{"compound": "ZrRb₂O₃", "space_group": "Cmc2₁", "method": "r2SCAN meta-GGA", "total magnetic moment per atom [μB per atom]": 0.00}
{"compound": "MnBr₂", "space_group": "Pnnm", "experiment": "MnBr2 (P-3m1): formation enthalpy = -379.4 kJ/mol (298 K)", "method": "r2SCAN+U+rVV10", "ΔE_f [eV atom⁻¹]": -1.22}
{"compound": "Ti₂K₂O₅", "space_group": "C2/m", "method": "HSE06 hybrid DFT", "ΔE_f [eV atom⁻¹]": -2.79}
{"compound": "HfNiSe₂", "space_group": "P3m1", "method": "r2SCAN+rVV10", "calculated density [g/cm3]": 8.61, "decomposition energy (negative if stable) [meV/atom]": 131, "crystal binding energy relative to isolated atoms [eV atom⁻¹]": 5.28}
{"compound": "Pd₂CaP₂", "space_group": "I4/mmm", "method": "r2SCAN, from the optical spectrum", "plasma frequency of the conduction electrons [eV]": 5.08}
{"compound": "fluorite-type Ga₂Pt", "space_group": "Fm-3m", "method": "r2SCAN, for the best-conducting or the mean polarisation", "energy of the lowest-lying plasmon mode for the most conducting or the mean polarization [eV]": 14.85}
{"compound": "SnCuLi₂", "space_group": "F-43m", "method": "r2SCAN meta-GGA", "spectral width of the transparent region above the lowest plasmon frequency [eV]": 0.50, "hyperbolic bandwidth [eV]": 0.00, "CIELAB chroma": 58, "perceptual lightness L*": 67, "CIELAB red–green component": 53, "CIE b*": 22}
{"compound": "Bi₂PtTi₃Zr₃", "space_group": "P-62m", "method": "DFT (PBEsol)", "lowest principal resistivity ρ_min at room temperature (phonon scattering only) [μΩ·cm]": 53.14, "ρ_max/ρ_min over crystal directions": 3.83, "ρ_ph(77 K) from Ziman's resistivity formula [μΩ·cm]": 19.76, "phonon-limited temperature coefficient of resistivity α (300 K) [% per K]": 0.352, "Drude transport lifetime τ_tr at room temperature [fs]": 6.2, "unscreened plasma energy ħω_p calculated with the PBEsol functional [eV]": 2.74}
{"compound": "InLaS₂", "space_group": "R-3m", "method": "HSE06 hybrid DFT", "theoretical VBM–CBM gap [eV]": 1.97}
{"compound": "CuNaRbI₃", "space_group": "Cmcm", "method": "r2SCAN+rVV10", "remark": "without LO-TO splitting", "highest Γ-point phonon frequency [cm⁻¹]": 182}
{"compound": "Ti₃Se₃S", "space_group": "P6₃/m", "method": "r2SCAN, from the Fermi surface", "mean plasma frequency [eV]": 1.73}
{"compound": "Ti₂B", "space_group": "Cmcm", "method": "r2SCAN, from the optical spectrum", "plasma frequency of the conduction electrons [eV]": 2.84}
{"compound": "HfSrS₃", "space_group": "Cmcm", "method": "r2SCAN+rVV10", "total magnetic moment per atom [μB per atom]": 0.00}
{"compound": "Si₁₅N₁₉", "space_group": "C2/m", "method": "r2SCAN meta-GGA", "theoretical VBM–CBM gap [eV]": 2.69}
{"compound": "CuGeP₂", "space_group": "P-4m2", "method": "anisotropic Eliashberg theory in PBEsol", "anisotropic Eliashberg T_c [K]": 0.0}
{"compound": "zinc-blende ZnS", "space_group": "F-43m", "system": "temperature: 300, bands: hse06, carriers: holes, doping: 19", "method": "r2SCAN's bands fitted to HSE06's (with spin-orbit coupling)", "band gap used in the calculation (HSE06 with spin-orbit coupling) [eV]": 3.35}